Simulation summary

PdAu (P4/nmm); DFT (PBE); volume per atom: 16.6 Å³ per atom
BaBi2O4, sheet; rSCAN; E_vac − E_VBM: 5.10 eV
PbZrS3 (Pnma); DFT-LDA; calculated band gap: 0.94 eV
Al2AsSb (R3m), neutral H interstitial, 28-atom cell, from the pure elements; PET-OMat-S (machine-learned potential); E_f: 1.15 eV
GaAl3PSb2As (No. 6); PBEsol+D3 (remark: doubtful: it includes the strain energy of another functional's geometry); formation enthalpy: -0.25 eV atom⁻¹
HfTiSi (001) (No. 63), d_slab = 4.3 Å; DFT (PBEsol); mean nearest-neighbor separation: 2.656 Å; film thickness measured between the outermost atomic centers: 2.368 Å; closest atom–atom distance: 2.632 Å
SnO2 (0001) (No. 154), d_slab = 14.6 Å; RPBE+D3 (remark: doubtful: it includes the strain energy of another functional's geometry); E_surf: 0.77 J/m²
MgO, film, in (001) orientation,, thickness of about 8 Å, with substitution of the outermost Mg by Ni; DFT (PBE); magnetic moment: 0.43 μ_B/atom
La2ScFeO6 (11-20) (No. 187), d_slab = 3.8 Å; DFT (PBE) (remark: not the ground state); E_surf: 0.56 J/m²
AgAl6 (No. 148); DFT (PBE); DOS within ~0.2 eV of EF: 0.351 states/eV per atom
Cs2NaAsO4 (No. 11), neutral missing arsenic atom, 32 atoms/cell; DFT (PBEsol); average nearest-neighbor outward relaxation at the defect site: -0.344 Å; displacement d_max of the most displaced host atom: 0.835 Å
MoW3Ge4Si4 (No. 107); PET-OMat-S (machine-learned potential); c44: 142.9 GPa; highest phonon frequency at q = 0 for the cell used in the calculation: 353.8 1/cm; energy of mixing ΔE_mix (reference states: WGeSi and MoGeSi, both in space group I4mm): -0.615 meV per atom
HfSiO4 (110) (No. 141), d_slab = 4.7 Å; DFT-LDA; E_surf: 1.79 J/m²
LaOH (P4/nmm), As substituting for O, 1 in 8; DFT-LDA (remark: doubtful); total spin moment ms of the cell: 0.500 Bohr magnetons; maximum local spin moment: 0.297 Bohr magnetons
AlBN2 (Pmc21), Hg substituting for Al, 12.5% Hg; DFT (PBEsol); lattice parameter a: 2.802 Å; b: 5.116 Å; cell length c: 4.626 Å; average of the 4 shortest interatomic distances from the doping site: 2.134 Å; relative variation of the volume per atom: 2.944 %
Si (110), 7.7 Å thick hydrogen-passivated film; revTPSS; E_vac − E_VBM: 4.84 eV
Sc9AlIn2N12 (No. 12); DFT (PBEsol); volume per atom: 11.2 Å³ per atom
W2S3Se (Cm), sheet, 3 layers; PBE+D3(BJ) (remark: doubtful); E_vac − E_VBM: 5.49 eV
VMoN2 (11-20) (No. 187), d_slab = 4.2 Å; r2SCAN meta-GGA; DOS within ~0.2 eV of EF: 0.554 states/eV per atom
GaAl2PAs2 (010) (No. 44), d_slab = 6.0 Å; HSE06@PBE; electron affinity χ: 4.65 eV
BeCdSSe (11-20) (No. 160), d_slab = 7.7 Å; PBE+D3(BJ) (remark: doubtful: it includes the strain energy of another functional's geometry); E_surf: 0.63 J/m²
wurtzite MgTe (P63mc), (10-10) surface, 15.8 Å film; DFT (PBEsol); calculated direct band gap: 2.417 eV; vs experiment: bulk MgTe (β, wurtzite, P63mc): band gap = 3.49 eV (direct)
PtNiSi2, film, in (010) orientation,, thickness t ≈ 11 Å (ordered-cell indices), Al substitution at the outermost Si sites; DFT (PBEsol); work function: 4.24 eV
ThNi2Ge2 (No. 139), antimony at the germanium position, 5.56% Sb-doped, at a (001) biaxial strain of +0.75% (ordered structure's axes); r2SCAN meta-GGA; DOS within ~0.4 eV of EF: 0.602 states/eV per atom